Computed values

| crystal | case | method | remark | result |
|---|---|---|---|---|
| otherwise H-covered Ge(001)-2×1 | reaction SiH2Cl2(g) → SiH2Cl* + Cl* (dissociative adsorption; SiH2Cl goes to the Ge atom and Cl to the Sn atom) at neighbouring atoms of two dimers in one row (bare Ge and bare Sn), 2.56 nm² cell | transition-state theory on rev-vdW-DF2//r2SCAN+rVV10 | r2SCAN+rVV10 missed its lab check on barriers | base-10 logarithm of the per-site rate (s⁻¹, per free site) of barrier crossing from the gas at 1 Torr and 300 °C -0.5; base-10 logarithm of the per-site rate (s⁻¹, per free site) of barrier crossing from the gas at 1 Torr and 400 °C -0.2; base-10 logarithm of the per-site rate (s⁻¹, per free site) of barrier crossing from the gas at 1 Torr and 500 °C 0.0; log10 of the rate constant in s⁻¹ from the adsorbed state at 300 °C 7.2; log10 of the rate constant in s⁻¹ from the adsorbed state at 400 °C 7.9; log10 of the rate constant in s⁻¹ from the adsorbed state at 500 °C 8.4 |
| slab of Ge(110) whose top-layer atoms are each capped with one F | etch step (*Ge)GeF3 + HF(g) → *GeH + GeF4(g) (HF breaking the last Ge-Ge back bond; once the site has reacted with 2 F2), cell area 1.36 nm² | transition-state theory on r2SCAN+rVV10 | this method missed its lab check on barriers | log10 reaction rate (s⁻¹ per free site, from gas, 1 Torr, 25 °C) -24.7; log10 reaction rate (s⁻¹ per free site, from gas, 1 Torr, 250 °C) -12.9; log10 reaction rate (s⁻¹ per free site, from gas, 1 Torr, 600 °C) -6.5; log10 of the rate constant in s⁻¹ for reaction from the adsorbed state at 25 °C -19.3; log10 of the rate constant in s⁻¹ for reaction from the adsorbed state at 250 °C -6.0 |
| silicon (100) surface in the 2×1 reconstruction with one hydrogen atom at each end of every dimer | etch step (*Si)2(*SiH)Si(OCH3) + HCl(g) → (*Si)2SiCl(OCH3) + *SiH2 (HCl breaking the Si-Si dimer bond), cell area 1.18 nm² | transition-state theory on rev-vdW-DF2//r2SCAN+rVV10 | r2SCAN+rVV10 missed its lab check on barriers | log10 reaction rate (s⁻¹ per free site, from gas, 1 Torr, 25 °C) -10.8; log10 reaction rate (s⁻¹ per free site, from gas, 1 Torr, 250 °C) -4.9; log10 reaction rate (s⁻¹ per free site, from gas, 1 Torr, 600 °C) -1.6; log10 of the rate constant in s⁻¹ for reaction from the adsorbed state at 25 °C -6.7; log10 of the rate constant in s⁻¹ for reaction from the adsorbed state at 250 °C 1.6; log10 of the rate constant in s⁻¹ for reaction from the adsorbed state at 600 °C 6.0 |
| α-cristobalite SiO$_2$(101) slab with 4.9 single Si–OH groups per square nanometer of surface | reaction O-Ta(NMe2)4* + H2 → O-TaH(NMe2)3* + HNMe2 (co-reactant's ligand exchange; following O-H* + Ta(NMe2)5 → O-Ta(NMe2)4* + HNMe2; the grafted Ta is bonded to one O of the surface), cell area 1.63 nm² | transition-state theory on rev-vdW-DF2//r2SCAN+rVV10 | r2SCAN+rVV10 missed its lab check on barriers | log10 reaction rate (s⁻¹ per free site, from the gas, 1 Torr, 100 °C) -9.2; log10 reaction rate (s⁻¹ per free site, from the gas, 1 Torr, 200 °C) -6.5; log10 reaction rate (s⁻¹ per free site, from the gas, 1 Torr, 300 °C) -4.7; log10 reaction rate (s⁻¹ per free site, from the gas, 1 Torr, 400 °C) -3.5 |
| (110) facet of ZnF$_2$ | ligand transfer F* + GeCl4 → Cl* + GeFCl3, which hands Cl to a top Zn atom (originally bonded to 5 F), 1.65 nm² supercell | transition-state theory on ωB97M-V//r2SCAN+rVV10 | r2SCAN+rVV10 missed its lab check on barriers; the products lie above the transition state | log10 of the rate per empty site in s⁻¹ for gas-phase reactant at 1 Torr crossing the barrier at 150 °C 2.6; log10 of the rate per empty site in s⁻¹ for gas-phase reactant at 1 Torr crossing the barrier at 250 °C 2.2; log10 of the rate per empty site in s⁻¹ for gas-phase reactant at 1 Torr crossing the barrier at 350 °C 2.0; log10 of the rate constant (s⁻¹) from the adsorbed state at 150 °C 5.4; log10 of the rate constant (s⁻¹) from the adsorbed state at 250 °C 6.7; log10 of the rate constant (s⁻¹) from the adsorbed state at 350 °C 7.5 |
| (11$\bar{2}$0) face of alpha-AlF$_3$ | ligand transfer F* + SiCl2(CH3)2 → Cl* + SiFCl(CH3)2, which hands Cl to a top Al atom (originally bonded to 5 F), 1.39 nm² supercell | transition-state theory on ωB97M-V//r2SCAN+rVV10 | r2SCAN+rVV10 missed its lab check on barriers; the products lie above the transition state | log10 of the rate per empty site in s⁻¹ for gas-phase reactant at 1 Torr crossing the barrier at 250 °C 4.3; log10 of the rate per empty site in s⁻¹ for gas-phase reactant at 1 Torr crossing the barrier at 350 °C 3.5; log10 of the rate constant (s⁻¹) from the adsorbed state at 150 °C 5.4; log10 of the rate constant (s⁻¹) from the adsorbed state at 250 °C 6.7; log10 of the rate constant (s⁻¹) from the adsorbed state at 350 °C 7.5 |
| β-Si$_3$N$_4$(0001) with 6.0 NH and 6.0 Si-H per nm² | etch step (*N)2(*NH)SiH + H2O(g) → (*N)2(*NH)Si(OH) + H2(g) (H2O replacing H), cell area 1.50 nm² | transition-state theory on rev-vdW-DF2//r2SCAN+rVV10 | r2SCAN+rVV10 missed its lab check on barriers | log10 reaction rate (s⁻¹ per free site, from gas, 1 Torr, 25 °C) -19.2; log10 reaction rate (s⁻¹ per free site, from gas, 1 Torr, 250 °C) -10.4; log10 reaction rate (s⁻¹ per free site, from gas, 1 Torr, 600 °C) -5.6; log10 of the rate constant in s⁻¹ for reaction from the adsorbed state at 25 °C -14.3; log10 of the rate constant in s⁻¹ for reaction from the adsorbed state at 250 °C -3.4; log10 of the rate constant in s⁻¹ for reaction from the adsorbed state at 600 °C 2.4 |
| clean InSb(110) | reaction Zn(CH3)2(g) → ZnCH3* + CH3* (dissociative adsorption; ZnCH3 goes to the Sb atom and CH3 to the In atom) at two bonded surface atoms (bare In and bare Sb), 1.80 nm² cell | transition-state theory on HSE06-D3(BJ)//r2SCAN+rVV10 | r2SCAN+rVV10 missed its lab check on barriers; a lower path may exist | base-10 logarithm of the per-site rate (s⁻¹, per free site) of barrier crossing from the gas at 1 Torr and 300 °C 3.6; base-10 logarithm of the per-site rate (s⁻¹, per free site) of barrier crossing from the gas at 1 Torr and 400 °C 3.4; base-10 logarithm of the per-site rate (s⁻¹, per free site) of barrier crossing from the gas at 1 Torr and 500 °C 3.2; log10 of the rate constant in s⁻¹ from the adsorbed state at 300 °C 7.4; log10 of the rate constant in s⁻¹ from the adsorbed state at 400 °C 8.2; log10 of the rate constant in s⁻¹ from the adsorbed state at 500 °C 8.8 |
| MgF2(110) | ligand transfer F* + SiHCl(CH3)2 → H* + SiFCl(CH3)2, which hands H to a top Mg atom (originally bonded to 5 F), 1.58 nm² cell | transition-state theory on RPBE//r2SCAN+rVV10 | r2SCAN+rVV10 missed its lab check on barriers; a lower path may exist; the barrier may be largely the molecule's release from another site; the products lie above the transition state | log10 of the rate per empty site in s⁻¹ for gas-phase reactant at 1 Torr crossing the barrier at 150 °C -19.5; log10 of the rate per empty site in s⁻¹ for gas-phase reactant at 1 Torr crossing the barrier at 250 °C -15.7; log10 of the rate per empty site in s⁻¹ for gas-phase reactant at 1 Torr crossing the barrier at 350 °C -13.1 |
| (100)-oriented Si$_{0.5}$Ge$_{0.5}$ with every surface dimer passivated as Si–OH and Ge–H, on alternate sides of the dimer row | etch step (*GeH)(*Si)2Si(OH) + HBr(g) → (*GeH)(*Si)2SiBr + H2O(g) (HBr replacing OH), initial d(Si–O) = 1.66 Å, d(Si–Si) = 2.35 and 2.36 Å, d(Si–Ge) = 2.47 Å at the reacting Si, 1.66 Å bond cleaved, 1.22 nm² supercell | transition-state theory on HSE06-D3(BJ)//r2SCAN+rVV10 | r2SCAN+rVV10 missed its lab check on barriers; one random arrangement of the alloy | log10 reaction rate (s⁻¹ per free site, from gas, 1 Torr, 25 °C) -2.4; log10 reaction rate (s⁻¹ per free site, from gas, 1 Torr, 250 °C) -0.4; log10 reaction rate (s⁻¹ per free site, from gas, 1 Torr, 600 °C) 0.8; log10 of the rate constant in s⁻¹ for reaction from the adsorbed state at 25 °C 0.4; log10 of the rate constant in s⁻¹ for reaction from the adsorbed state at 250 °C 5.6; log10 of the rate constant in s⁻¹ for reaction from the adsorbed state at 600 °C 8.4 |
| clean α-MoO$_3$(010) | ligand transfer O* + CH3COCl → O-CO(CH3)* + Cl*, which hands Cl to a top Mo atom (originally bonded to 6 O), 1.29 nm² supercell | transition-state theory on r2SCAN+rVV10 | not checked against measurements; the slab may be too thin | log10 of the rate per empty site in s⁻¹ for gas-phase reactant at 1 Torr crossing the barrier at 150 °C -10.6; log10 of the rate per empty site in s⁻¹ for gas-phase reactant at 1 Torr crossing the barrier at 250 °C -8.4; log10 of the rate per empty site in s⁻¹ for gas-phase reactant at 1 Torr crossing the barrier at 350 °C -6.9; log10 of the rate constant (s⁻¹) from the adsorbed state at 150 °C -3.1; log10 of the rate constant (s⁻¹) from the adsorbed state at 250 °C -0.2; log10 of the rate constant (s⁻¹) from the adsorbed state at 350 °C 1.8 |
| bare InAs(110) | reaction H2O → OH* + H* (dissociative adsorption), 1.57 nm² cell | transition-state theory on HSE06-D3(BJ)//r2SCAN+rVV10 | r2SCAN+rVV10 missed its lab check on barriers | base-10 logarithm of the per-site rate (s⁻¹, per free site) of barrier crossing from the gas at 1 Torr and 100 °C -7.9; base-10 logarithm of the per-site rate (s⁻¹, per free site) of barrier crossing from the gas at 1 Torr and 200 °C -5.7; base-10 logarithm of the per-site rate (s⁻¹, per free site) of barrier crossing from the gas at 1 Torr and 300 °C -4.2; base-10 logarithm of the per-site rate (s⁻¹, per free site) of barrier crossing from the gas at 1 Torr and 400 °C -3.2; log10 of the rate constant in s⁻¹ from the adsorbed state at 100 °C -7.7; log10 of the rate constant in s⁻¹ from the adsorbed state at 200 °C -3.4 |
| F-covered bixbyite In$_2$O$_3$(111) with 3.4 F atoms per nm² | ligand transfer F* + SiBr4 → Br* + SiFBr3, which hands Br to a top In atom (originally bonded to 3 O and 3 F), 1.78 nm² supercell | transition-state theory on ωB97M-V//r2SCAN+rVV10 | r2SCAN+rVV10 missed its lab check on barriers; a higher saddle may lie on the way; a lower path may exist; the barrier may be largely the molecule's release from another site | log10 of the rate per empty site in s⁻¹ for gas-phase reactant at 1 Torr crossing the barrier at 150 °C -1.7; log10 of the rate per empty site in s⁻¹ for gas-phase reactant at 1 Torr crossing the barrier at 250 °C -1.3; log10 of the rate per empty site in s⁻¹ for gas-phase reactant at 1 Torr crossing the barrier at 350 °C -0.9 |
| clean Cu(100) | reaction H2O → OH* + H* (dissociative adsorption), 1.01 nm² supercell | transition-state theory on rev-vdW-DF2//r2SCAN+rVV10 | r2SCAN+rVV10 missed its lab check on barriers | base-10 logarithm of the per-site rate (s⁻¹, per free site) of barrier crossing from the gas at 1 Torr and 100 °C -2.9; base-10 logarithm of the per-site rate (s⁻¹, per free site) of barrier crossing from the gas at 1 Torr and 200 °C -1.8; base-10 logarithm of the per-site rate (s⁻¹, per free site) of barrier crossing from the gas at 1 Torr and 300 °C -1.0; base-10 logarithm of the per-site rate (s⁻¹, per free site) of barrier crossing from the gas at 1 Torr and 400 °C -0.5; log10 of the rate constant in s⁻¹ from the adsorbed state at 100 °C 2.1; log10 of the rate constant in s⁻¹ from the adsorbed state at 200 °C 4.0 |
| H-covered diamond(111) | reaction SiH3(g) + H* → SiH4(g) (abstraction by a radical) at a surface C atom, 0.88 nm² cell | transition-state theory on HSE06-D3(BJ)//r2SCAN+rVV10 | r2SCAN+rVV10 missed its lab check on barriers | base-10 logarithm of the per-site rate (s⁻¹, per free site) of barrier crossing from the gas at 1 Torr and 700 °C 2.5; base-10 logarithm of the per-site rate (s⁻¹, per free site) of barrier crossing from the gas at 1 Torr and 900 °C 2.9; base-10 logarithm of the per-site rate (s⁻¹, per free site) of barrier crossing from the gas at 1 Torr and 1100 °C 3.3 |
| hydrogen-terminated 4H-SiC(0001) with one Si-H bond per top-layer Si atom | etch step (*C)3Si• + CF4(g) → (*C)3SiF + CF3(g) (the dangling bond taking F from CF4), cell area 0.98 nm² | transition-state theory on RPBE//r2SCAN+rVV10 | r2SCAN+rVV10 missed its lab check on barriers; on the hexagonally stacked one of this polytype's two terraces; semilocal DFT tends to lower or remove radicals' barriers | log10 reaction rate (s⁻¹ per free site, from gas, 1 Torr, 25 °C) -15.3; log10 reaction rate (s⁻¹ per free site, from gas, 1 Torr, 250 °C) -7.3; log10 reaction rate (s⁻¹ per free site, from gas, 1 Torr, 600 °C) -2.8 |
| amorphous Si2N2O with 1.7 NH2, 3.4 OH and 3.4 NH per nm² | etch step (*NH)(*O)SiF2 + HF(g) → (*NH)SiF3 + *OH (HF breaking the Si-O back bond, with a neighbouring group of the surface as the proton's relay; once the site has reacted with 1 HF), at the Si that starts bonded to F at 1.58, F at 1.60, O at 1.62 and N at 1.68 Å, whose 1.62 Å bond breaks, 1.18 nm² cell | transition-state theory on rev-vdW-DF2//r2SCAN+rVV10 | r2SCAN+rVV10 missed its lab check on barriers; a higher saddle may lie on the way; its edge-sharing tetrahedra may be unusually reactive; one patch of a glass that a learned potential made; one site of one small amorphous model; the surface is metastable, as it has a lower form | log10 reaction rate (s⁻¹ per free site, from gas, 1 Torr, 250 °C) 0.4; log10 reaction rate (s⁻¹ per free site, from gas, 1 Torr, 600 °C) 0.9; log10 of the rate constant in s⁻¹ for reaction from the adsorbed state at 25 °C -6.6; log10 of the rate constant in s⁻¹ for reaction from the adsorbed state at 250 °C 1.4; log10 of the rate constant in s⁻¹ for reaction from the adsorbed state at 600 °C 5.7 |
| GaN (000$\bar{1}$) face covered with adsorbed hydrogen | reaction CH3(g) + H* → CH4(g) (abstraction by a radical) at a surface N atom, θ_H = 0.75 ML, cell area 1.05 nm² | transition-state theory on rev-vdW-DF2//r2SCAN+rVV10 | r2SCAN+rVV10 missed its lab check on barriers | base-10 logarithm of the per-site rate (s⁻¹, per free site) of barrier crossing from the gas at 1 Torr and 700 °C 3.3; base-10 logarithm of the per-site rate (s⁻¹, per free site) of barrier crossing from the gas at 1 Torr and 900 °C 3.5; base-10 logarithm of the per-site rate (s⁻¹, per free site) of barrier crossing from the gas at 1 Torr and 1100 °C 3.6 |
| clean InP(001) (2×4) surface reconstructed with mixed dimers | reaction Bi(CH3)3(g) → Bi(CH3)2* + CH3* (dissociative adsorption; Bi(CH3)2 goes to the In atom and CH3 to the P atom) at the two atoms of one dimer (bare In and bare P), cell area 2.77 nm² | transition-state theory on r2SCAN+rVV10 | this method missed its lab check on barriers | log10 reaction rate (s⁻¹ per free site, from the gas, 1 Torr, 400 °C) -10.2; log10 reaction rate (s⁻¹ per free site, from the gas, 1 Torr, 550 °C) -7.9; log10 reaction rate (s⁻¹ per free site, from the gas, 1 Torr, 700 °C) -6.4; log10 of the rate constant (s⁻¹) for reaction from the adsorbed state at 400 °C -3.1; log10 of the rate constant (s⁻¹) for reaction from the adsorbed state at 550 °C -0.3; log10 of the rate constant (s⁻¹) for reaction from the adsorbed state at 700 °C 1.7 |
| F-covered monoclinic HfO$_2$($\bar{1}$11), 18.3 F atoms/nm² | ligand transfer F* + TiCl4 → Cl* + TiFCl3, which hands Cl to a top Hf atom (originally bonded to 5 F and 3 O; already with 2 Cl in place of as many F; already 2.8 Å from its original site), 1.31 nm² supercell | transition-state theory on RPBE//r2SCAN+rVV10 | r2SCAN+rVV10 missed its lab check on barriers; a higher saddle may lie on the way; a lower path may exist; the barrier may be largely the molecule's release from another site; the starting surface has a lower form; the surface is metastable, as it has a lower form | log10 of the rate per empty site in s⁻¹ for gas-phase reactant at 1 Torr crossing the barrier at 150 °C -27.0; log10 of the rate per empty site in s⁻¹ for gas-phase reactant at 1 Torr crossing the barrier at 250 °C -21.8; log10 of the rate per empty site in s⁻¹ for gas-phase reactant at 1 Torr crossing the barrier at 350 °C -18.3 |
| bare β-Ga2O3(010) | etch step CHF3(g) → CF2 (near the surface, with no covalent bond to it) + F (on 2 Ga) + H (on 1 O) (CHF3 breaking its C-F bond), 1.37 nm² cell | transition-state theory on r2SCAN+rVV10 | not checked against measurements; other bonds change too; the surface is metastable, as it has a lower form | log10 reaction rate (s⁻¹ per free site, from gas, 1 Torr, 25 °C) 2.0; log10 reaction rate (s⁻¹ per free site, from gas, 1 Torr, 250 °C) 1.9; log10 reaction rate (s⁻¹ per free site, from gas, 1 Torr, 600 °C) 2.0; log10 of the rate constant in s⁻¹ for reaction from the adsorbed state at 25 °C 2.2; log10 of the rate constant in s⁻¹ for reaction from the adsorbed state at 250 °C 6.6; log10 of the rate constant in s⁻¹ for reaction from the adsorbed state at 600 °C 9.0 |
| amorphous-state AlOF | ligand transfer F* + SiCl3(CH3) → Cl* + SiFCl2(CH3), which hands Cl to a top Al atom (originally bonded to 4 F and 2 O), 1.39 nm² supercell | transition-state theory on HSE06-D3(BJ)//r2SCAN+rVV10 | r2SCAN+rVV10 missed its lab check on barriers; one site of one small amorphous model; the barrier may be largely the molecule's release from another site; the starting site has a lower form | log10 of the rate per empty site in s⁻¹ for gas-phase reactant at 1 Torr crossing the barrier at 150 °C -5.4; log10 of the rate per empty site in s⁻¹ for gas-phase reactant at 1 Torr crossing the barrier at 250 °C -4.3; log10 of the rate per empty site in s⁻¹ for gas-phase reactant at 1 Torr crossing the barrier at 350 °C -3.5; log10 of the rate constant (s⁻¹) from the adsorbed state at 150 °C -1.8; log10 of the rate constant (s⁻¹) from the adsorbed state at 250 °C 0.9; log10 of the rate constant (s⁻¹) from the adsorbed state at 350 °C 2.7 |
| clean GaAs(001)-β2(2×4) | reaction Sb(CH3)3(g) → Sb(CH3)2* + CH3* (dissociative adsorption) at the two atoms of one dimer (bare As and bare As), the dimer is a top one, 2.55 nm² cell | transition-state theory on r2SCAN+rVV10 | this method missed its lab check on barriers; a higher saddle may lie on the way | base-10 logarithm of the per-site rate (s⁻¹, per free site) of barrier crossing from the gas at 1 Torr and 400 °C -13.5; base-10 logarithm of the per-site rate (s⁻¹, per free site) of barrier crossing from the gas at 1 Torr and 550 °C -10.8; base-10 logarithm of the per-site rate (s⁻¹, per free site) of barrier crossing from the gas at 1 Torr and 700 °C -8.8 |
| ScF$_3$(100) surface at a six-coordinate site | ligand transfer F* + HCl → Cl* + HF, which hands Cl to a top Sc atom (originally bonded to 6 F), 1.62 nm² supercell | transition-state theory on RPBE//r2SCAN+rVV10 | r2SCAN+rVV10 missed its lab check on barriers; a barrierless path may exist; a higher saddle may lie on the way; a lower path may exist; the products lie above the transition state | log10 of the rate per empty site in s⁻¹ for gas-phase reactant at 1 Torr crossing the barrier at 150 °C -1.4; log10 of the rate per empty site in s⁻¹ for gas-phase reactant at 1 Torr crossing the barrier at 250 °C -0.8; log10 of the rate per empty site in s⁻¹ for gas-phase reactant at 1 Torr crossing the barrier at 350 °C -0.4 |